Ag2ZnSiSSe3 (space group Cm) by GGA-PBEsol (remark: without LO-TO splitting) → highest phonon wavenumber at q = 0 (without LO–TO splitting) 457 cm^-1
AgSi2Sb2As (space group Cc, monoclinic) by PET-OMat-S (machine-learned potential) (remark: without LO-TO splitting) → highest phonon wavenumber at q = 0 (without LO–TO splitting) 339 cm^-1
Al2NP (space group Pmn21, orthorhombic) by GGA-PBEsol (remark: without LO-TO splitting) → highest phonon wavenumber at q = 0 (without LO–TO splitting) 621 cm^-1
LaCu3Al2 (space group P6/mmm, hexagonal) by vdW-DF-cx (remark: without LO-TO splitting) → highest phonon wavenumber at q = 0 (without LO–TO splitting) 340 cm^-1
NpN (space group P63/mmc, hexagonal) by r²SCAN (remark: doubtful; without LO-TO splitting) → highest phonon wavenumber at q = 0 (without LO–TO splitting) 321 cm^-1
Rb2PdNiH6 (space group P-3m1) by MACE-MPA-0 (machine-learned potential) (remark: without LO-TO splitting) → highest phonon wavenumber at q = 0 (without LO–TO splitting) 1392 cm^-1
C3S8 (space group P-1) by rVV10 (remark: without LO-TO splitting) → highest phonon wavenumber at q = 0 (without LO–TO splitting) 1392 cm^-1
Sr4Zn3Ga (space group Pmm2, orthorhombic) by HSE (remark: without LO-TO splitting) → highest phonon wavenumber at q = 0 (without LO–TO splitting) 184 cm^-1
LiZrPtIn (space group P4/nmm, tetragonal) by MACE-MPA-0 (machine-learned potential) (remark: without LO-TO splitting) → highest phonon wavenumber at q = 0 (without LO–TO splitting) 340 cm^-1
MnCo2Pt9 (space group P4/mmm, tetragonal) by GGA-PBEsol (remark: without LO-TO splitting) → highest phonon wavenumber at q = 0 (without LO–TO splitting) 216 cm^-1
CrCo3 (space group Pmmn, orthorhombic) by r²SCAN (remark: doubtful; without LO-TO splitting) → highest phonon wavenumber at q = 0 (without LO–TO splitting) 289 cm^-1
MgSn3O4 (space group I4mm, tetragonal) by SevenNet-0+D3(BJ) (machine-learned potential) (remark: without LO-TO splitting) → highest phonon wavenumber at q = 0 (without LO–TO splitting) 563 cm^-1
Ba5Ga6 (space group P-6m2) by PET-OMat-S (machine-learned potential) (remark: without LO-TO splitting) → highest phonon wavenumber at q = 0 (without LO–TO splitting) 200 cm^-1
SnNi3S4 (space group P-43m, cubic) by GGA-PBEsol (remark: without LO-TO splitting) → highest phonon wavenumber at q = 0 (without LO–TO splitting) 331 cm^-1
MgHg3S2Se2 (space group R3m) by MACE-MPA-0 (machine-learned potential) (remark: without LO-TO splitting) → highest phonon wavenumber at q = 0 (without LO–TO splitting) 320 cm^-1
KAu3S2 (space group R-3m, rhombohedral) by vdW-DF-C09 (remark: without LO-TO splitting) → highest phonon wavenumber at q = 0 (without LO–TO splitting) 232 cm^-1
Sc5PtAg4 (space group P4/mmm) by PET-OMat-S (machine-learned potential) (remark: without LO-TO splitting) → highest phonon wavenumber at q = 0 (without LO–TO splitting) 234 cm^-1
CdBi2S4 (space group R-3m, rhombohedral) by PET-MAD-S 1.6+D3(BJ) (machine-learned potential) (remark: without LO-TO splitting) → highest phonon wavenumber at q = 0 (without LO–TO splitting) 270 cm^-1
Zr2Co3NiSi4 (space group C222) by SevenNet-l3i5 (machine-learned potential) (remark: without LO-TO splitting) → highest phonon wavenumber at q = 0 (without LO–TO splitting) 468 cm^-1
Sc4NiAu2Ga (space group R-3m, rhombohedral) by GGA-PBEsol (remark: without LO-TO splitting) → highest phonon wavenumber at q = 0 (without LO–TO splitting) 235 cm^-1
Co4ZnGa3 (space group P4/mmm, tetragonal) by GGA-PBEsol (remark: without LO-TO splitting) → highest phonon wavenumber at q = 0 (without LO–TO splitting) 276 cm^-1
Nb2MoO8 (space group Cmm2, orthorhombic) by PET-MAD-S 1.6 (machine-learned potential) (remark: without LO-TO splitting) → highest phonon wavenumber at q = 0 (without LO–TO splitting) 884 cm^-1
Os2Ni9As (space group P4/mmm, tetragonal) by PET-OMat-S (machine-learned potential) (remark: without LO-TO splitting) → highest phonon wavenumber at q = 0 (without LO–TO splitting) 248 cm^-1
OsIn3 (space group P42/mnm) by SevenNet-0 (machine-learned potential) (remark: without LO-TO splitting) → highest phonon wavenumber at q = 0 (without LO–TO splitting) 180 cm^-1